Computed values

NaBGeO4 [I-4] by hybrid DFT (HSE06) → calculated min. direct gap 6.857 eV, hole eff. mass (directional harmonic avg.) 2.329 mₑ
Pb5S4Se [I4/m], (110) surface, 13.3 Å film by HSE12 → calculated min. direct gap 2.009 eV
ordered PbS0.6Se0.4 [I4/mmm], (110) facet, 9.0 Å thick by hybrid DFT (HSE06) → calculated min. direct gap 1.392 eV
In2Ga3P4As [Imm2] by DFT (r2SCAN) → calculated min. direct gap 1.364 eV